Simulation summary

W2Mo intermetallic (Fmmm) / DFT (PBEsol) / volume per atom: 15.6 Å3/atom